## Cu2As (P4/nmm)
DFT-r2SCAN results
density: 8.00 g/cm³
energy above competing phases: 14 meV/atom
cohesive energy: 3.54 eV/atom
states at Fermi level: 0.32 per eV per atom

## GaSbO4 (P2_1/c)
r²SCAN+rVV10 results
density: 6.59 g/cm³
cohesive energy: 4.74 eV/atom
observed: GaSbO4 (tetragonal, P42/mnm): density 6.57 g/cm³ (powder, from lattice parameters, X-ray density)

## LaScAg2 (Fm-3m)
DFT-PBE results
density: 6.76 g/cm³
energy above competing phases: 62 meV/atom
cohesive energy: 3.57 eV/atom
states at Fermi level: 0.91 per eV per atom

## SnNbS2 (P-6m2)
DFT-r2SCAN results
density: 5.19 g/cm³
energy above competing phases: 79 meV/atom
cohesive energy: 4.81 eV/atom
states at Fermi level: 0.51 per eV per atom
observed: SnNbS2 (P63/mmc): density 5.51 g/cm³ (X-ray density, X-ray powder diffraction)

## Ho2NiBi2 (P-4m2)
DFT-r2SCAN results
density: 10.40 g/cm³
energy above competing phases: 38 meV/atom
states at Fermi level: 0.13 per eV per atom

## CsLi2F3 (Cmc21)
DFT-r2SCAN results
density: 3.94 g/cm³
energy above competing phases: 30 meV/atom
cohesive energy: 4.12 eV/atom

## ScRh4Tl4 (R-3m)
DFT-r2SCAN results
density: 12.39 g/cm³
energy above competing phases: 67 meV/atom
cohesive energy: 4.03 eV/atom
states at Fermi level: 0.58 per eV per atom

## LaThNi4 (F-43m)
DFT-r2SCAN results
density: 10.39 g/cm³
energy above competing phases: 75 meV/atom
cohesive energy: 5.02 eV/atom
states at Fermi level: 0.52 per eV per atom

## orthorhombic LaScO3 (Pnma)
DFT-r2SCAN results
density: 5.78 g/cm³
energy above competing phases: -63 meV/atom
cohesive energy: 7.13 eV/atom
observed: density 5.786 g/cm³ (perovskite, from unit-cell volume)

## Ba5Cd4Zn6O15 (C2/m)
DFT-r2SCAN results
density: 6.78 g/cm³
energy above competing phases: 42 meV/atom
cohesive energy: 4.11 eV/atom

## ZrReGe (P-62m)
DFT-r2SCAN results
density: 11.62 g/cm³
cohesive energy: 6.33 eV/atom
states at Fermi level: 0.254 per eV per atom

## ZnSO4 (Cmcm)
r²SCAN+rVV10 results
density: 4.11 g/cm³
energy above competing phases: -65 meV/atom
cohesive energy: 4.31 eV/atom
observed: ZnSO4 (Pnma): cohesive energy 2389 kJ/mol (standard enthalpy of atomisation at 298 K); ZnSO4 (orthorhombic, Pnma): density 3.8 g/cm³ (298 K)

## MgCu4Sn-type LaMgNi4
r²SCAN+rVV10 results
density: 7.54 g/cm³
energy above competing phases: -12 meV/atom
cohesive energy: 4.51 eV/atom
states at Fermi level: 0.65 per eV per atom

## Cs2Zr11NbTe8 (Pmma)
DFT-r2SCAN results
density: 5.87 g/cm³
energy above competing phases: -12 meV/atom
cohesive energy: 4.90 eV/atom
states at Fermi level: 0.51 per eV per atom

## ThPt6B2 (R-3m)
DFT-r2SCAN results
density: 16.80 g/cm³
energy above competing phases: 31 meV/atom
cohesive energy: 6.55 eV/atom
states at Fermi level: 0.20 per eV per atom

## YNi2Si (Pnma)
DFT-r2SCAN results
density: 6.47 g/cm³
energy above competing phases: 1 meV/atom
cohesive energy: 5.24 eV/atom
states at Fermi level: 0.46 per eV per atom